carbon ditelluride (P4₂/mnm, no. 136), at 0.5 GPa | rVV10 (remark: doubtful: it relaxed to a cell whose proportions differ from the given one's by over 8%) | hole mass (harmonic mean over directions): 0.777 m_e
Sr₂BiSbO₄BrCl (Pm, no. 6) | TPSS | hole mass (harmonic mean over directions): 1.566 m_e
foordite (tin niobate), uniaxially strained by -1.2% along [100] | GGA-PBEsol | hole mass (harmonic mean over directions): 0.841 m_e | energy relative to the unstrained cell: 0.903 meV/atom | uniaxial stress, positive in tension: -1.583 GPa
sodium hexafluoroplatinate(IV) (P3̄m1, no. 164) | GGA-PBEsol | hole mass (harmonic mean over directions): 3.299 m_e